PrHo3S6 (space group P2_1/m, no. 11), calculated at 600 K
functional: r²SCAN
frequency below which heat is carried (50%): 43 cm-1
frequency below which heat is carried (90%): 103 cm-1